Calculated properties

Q: What does MACE-MPA-0+D3(BJ) (machine-learned potential) give for Zn$_4$CdS$_2$Te$_3$ [#160] (-0.8% equibiaxial strain in (10$\bar{1}$0))?
A: The total energy per atom referenced to zero strain is 0.845 meV/atom and the mean in-plane stress σ$_∥$ (positive = tensile) is -0.655 GPa.

Q: What does N12 give for HgZnCd$_3$Se$_3$Te$_2$ [#8]?
A: The mean atomic volume is 29.6 Å3/atom.

Task: estimate the LAK result for RhMo$_3$ [#223].
Answer: near-Fermi-level density of states (DOS, window half-width ≈ 0.2 eV) 1.203 states/eV per atom

Task: estimate the LDA (VWN) result for Nb$_5$TaS$_6$ [#162].
Answer: calculated band gap 0.00 eV

Task: estimate the LC-ωPBE result for TiBr$_2$ [#160].
Answer: calculated band gap 4.02 eV

Q: What does TASK give for ordered Cd$_{0.8}$Mg$_{0.2}$Se [#119]?
A: The CBM effective mass is 0.18 m_e.

Task: estimate the HISS result for GaRb$_2$F$_5$ [#123] (at the lattice parameters of K$_2$GaF$_5$).
Answer: calculated minimum direct band gap 9.415 eV

Task: estimate the WC result for AlAuZr [#216].
Answer: calculated minimum direct band gap 0.463 eV

Q: What does LDA give for β-MoZnO$_4$ (uniaxially strained by +3% along [001])?
A: The total energy per atom referenced to zero strain is 5.875 meV/atom and the σ (uniaxial, tension positive) is 6.002 GPa.

Task: estimate the LDA result for Mg$_4$PbSe$_5$ [#44].
Answer: mean atomic volume 27.8 Å3/atom

Task: estimate the PBEsol result for HgZnTe2 [P-4m2].
Answer: mean atomic volume 31.1 Å3/atom

Q: What does EAM (force field) give for Pt$_4$Mo [#87]?
A: The mean atomic volume is 15.2 Å3/atom.

Q: What does PBEsol give for GaOsNbSr [#216] (remark: without LO-TO splitting)?
A: The top zone-centre optical mode is 213 cm-1.

Q: What does r²SCAN give for Al$_2$Li$_2$Se$_3$Te [#5]?
A: The CBM effective mass is 0.37 m_e.

Q: What does PBEsol give for Zn$_2$Hg$_2$CdTe$_5$ [#160]?
A: The Hill-averaged shear modulus G$_H$ is 16.67 GPa, the VRH Young's modulus is 44.42 GPa, the elastic stiffness coefficient c$_{11}$ is 68.71 GPa, the elastic stiffness coefficient c$_{12}$ is 32.01 GPa, the elastic stiffness coefficient c$_{13}$ is 29.33 GPa and the elastic stiffness coefficient c$_{33}$ is 78.42 GPa.

Task: estimate the PBEsol result for RuMoVTi [#216] (remark: without LO-TO splitting).
Answer: top zone-centre optical mode 285 cm-1

Task: estimate the MACE-MPA-0 (machine-learned potential) result for Ga4NP2Sb [P3m1].
Answer: elastic stiffness coefficient c$_{44}$ 25.34 GPa, Voigt-Reuss-Hill Poisson ratio ν$_{VRH}$ 0.335, empirically predicted hardness H$_V$ 3.366 GPa, longitudinal acoustic velocity (polycrystalline average) 4.303 km s⁻¹, transverse sound velocity v$_t$ of the polycrystalline aggregate 2.143 km s⁻¹ and Debye characteristic temperature from elastic data 262.1 K

Q: What does SCAN+rVV10 give for CdCaNaSb [#216]?
A: The E$_{form}$ is -0.55 eV atom⁻¹.

Q: What does LDA give for PoGa$_2$Te$_4$ [#87]?
A: The lowest zone-center optical phonon frequency (negative if imaginary) is 62.98 cm-1.

Q: What does HSE06 give for BaGeAs2O8 [C2/m]?
A: The a is 8.183 Å, the cell parameter along the b axis is 5.316 Å, the unit cell dimension c is 7.840 Å, the mass per unit volume is 4.763 g/cc and the cell angle beta (conventional cell) is 94.25 °.

Q: What does PET-OMAD-S (machine-learned potential) give for Al$_3$Pt$_2$ [#164]?
A: The elastic stiffness coefficient c$_{44}$ is 78.49 GPa, the Voigt-Reuss-Hill Poisson ratio ν$_{VRH}$ is 0.283, the longitudinal acoustic velocity (polycrystalline average) is 5.075 km s⁻¹, the transverse sound velocity v$_t$ of the polycrystalline aggregate is 2.792 km s⁻¹ and the Debye characteristic temperature from elastic data is 368.7 K.

Q: What does PBEsol give for ordered Sn$_{1.5}$Si$_{1.5}$N$_4$ [#166]?
A: The CBM effective mass is 0.21 m_e.

Task: estimate the MACE-MPA-0 (machine-learned potential) result for GaBa$_3$O [#221] (remark: without LO-TO splitting).
Answer: top zone-centre optical mode 116 cm-1

Q: What does PET-OMat-S (machine-learned potential) give for ordered Zr$_{0.5}$Ti$_{0.5}$Zn$_2$ [#216] (+2.25% equibiaxial strain in (001))?
A: The total energy per atom referenced to zero strain is 9.171 meV/atom and the mean in-plane stress σ$_∥$ (positive = tensile) is 3.889 GPa.